First-principles data

Calculations on the etch step (*O)SiF3 + HF(g) + H2O(g) → *OH + H2O(g) + SiF4(g) (HF breaking the last Si-O back bond, with H2O as the proton's relay; once the site has reacted with 2 HF) on a-SiO2 surface, OH coverage 4.1 nm⁻² (at a site where one Si atom starts bonded to F at 1.56, F at 1.57, F at 1.57, O at 1.60 Å, 1.45 nm² cell) with r2SCAN+rVV10 (remark: one patch of a glass that a learned potential made; one site of one small amorphous model; the saddle covers only a later part of the step; the saddle covers only part of the step; the surface is metastable, as it has a lower form) yield a lower bound on the imaginary frequency of the transition state of 238 cm^-1.
Calculations on the etch step F2(g) → F (on a further Si and a further Si) + F (on the site's neighbour Si), with the surface's Si-Si parted (the first reaction of F2 near the C-Si back bond of (*Si)2(*SiF)CF; C in place of the reacting Si atom) on Si(100)-2×1 with the dangling bond of every dimer atom saturated by one F (1.18 nm² cell) with r2SCAN+rVV10 (remark: so low a frequency is only rough) yield a lower bound on the imaginary frequency of the transition state of 158 cm^-1.
With r2SCAN+rVV10, we obtain for the reaction O-H* + hexyne → O-(hexyne·H)* (hexyne = 3-hexyne) on hydroxylated monoclinic ZrO2(-111) with 4.5 bridging OH nm⁻² (1.33 nm² cell) a lower bound on the imaginary frequency of the transition state of 255 cm^-1 and a ΔZPE‡ relative to the separated reactants of 0.00 eV.
With r2SCAN+rVV10, we obtain for the reaction Ru(PhEt)(Et-chd) → Ru(PhEt)* + Et-chd* (Ru(PhEt)(Et-chd) = (1-ethyl-1,4-cyclohexadiene)(ethylbenzene)ruthenium) on bare Ru(0001) slab (1.01 nm² cell) a lower bound on the imaginary frequency of the transition state of 103 cm^-1 and a ΔZPE‡ relative to the separated reactants of -0.16 eV.
With r2SCAN+rVV10, we obtain for the etch step (*Ge)(*GeH)2GeF + HF(g) + NH3(g) → (*Ge)(*GeH)GeF2 + *GeH2 + NH3(g) (HF breaking the Ge-Ge chain bond, with NH3 as the proton's relay) on (110) surface of germanium with every outermost atom terminated by a single hydrogen atom (1.36 nm² cell) a lower bound on the imaginary frequency of the transition state of 582 cm^-1.
Calculations on the reaction O-H* + HfCp2Me2 → O-Hf(C5H5)2Me* + CH4 (HfCp2Me2 = bis(cyclopentadienyl)dimethylhafnium) on TiN(111) terminated by a full O overlayer where the next N plane would sit, with one H per three O (0.93 nm² cell) with r2SCAN+rVV10 yield a lower bound on the imaginary frequency of the transition state of 1134 cm^-1 and a ΔZPE‡ relative to the separated reactants of -0.08 eV.
Calculations on the reaction N-H* + MoO2Br2 → N-MoOBr2(OH)* on amorphous Si3N4 with 4.3×10¹⁴ cm⁻² NH2 and 4.3×10¹⁴ cm⁻² NH (1.16 nm² cell) with r2SCAN+rVV10 (remark: one patch of a glass that a learned potential made; the slab has a lower form) yield a lower bound on the imaginary frequency of the transition state of 1100 cm^-1.
With r2SCAN+rVV10, we obtain for the reaction Zn (adatom) + Ga (top layer) → Zn (top layer) + Ga (adatom) (an adatom's exchange into the top layer) on clean GaAs(110) surface (1.35 nm² cell) a lower bound on the imaginary frequency of the transition state of 41 cm^-1.
With r2SCAN+rVV10, we obtain for the etch step *Mg + *OH + HCl(g) → *Mg-Cl + H2O(g) (HCl turning OH into H2O) on hydroxylated MgO(111), with 13.1 bridging OH per nm² (0.91 nm² cell) (remark: the saddle covers only a later part of the step; the saddle may be that of another motion; so low a frequency is only rough) a lower bound on the imaginary frequency of the transition state of 34 cm^-1.
With r2SCAN+rVV10, we obtain for the reaction O-AlEt2* + H2O → O-AlEt(OH)* + C2H6 (co-reactant's ligand exchange; following O-H* + AlEt3 → O-AlEt2* + C2H6; the grafted Al is bonded to one O and one OH of the surface) on amorphous InGaZnO4 with 6.9 OH groups per square nanometer (1.16 nm² cell) (remark: one patch of a glass that a learned potential made; the reference surface relaxed to a lower form) a lower bound on the imaginary frequency of the transition state of 944 cm^-1.
Calculations on the reaction butanal → C4H7O* + H* (by C-H scission) on amorphous WO3 with 4.1 × 10¹⁴ OH/cm² (model of W native oxide) (1.46 nm² cell) with r2SCAN+rVV10 (remark: an unconfirmed saddle; its electronic state is in doubt; one patch of a glass that a learned potential made) yield a lower bound on the imaginary frequency of the transition state of 147 cm^-1.
Calculations on the reaction O-AlMe2* + H2O2 → O-AlMe(OMe)* + H2O (oxidant's insertion; following O-H* + AlMe3 → O-AlMe2* + CH4; the grafted Al is bonded to one O and one OH of the surface) on α-phase Al2O3(0001) surface after hydroxylation, with an areal density of bridging OH of 15.3 nm⁻² (1.37 nm² cell) with r2SCAN+rVV10 yield a lower bound on the imaginary frequency of the transition state of 270 cm^-1.